Calculations on InMe3 adsorbed on α-cristobalite SiO2(101) with 4.9 Cl per nm² (adsorbed as the whole molecule, 0.61 per square nanometre) with r2SCAN+rVV10 yield a shortest nonbonded distance from adsorbate In to surface Cl of 3.67 Å.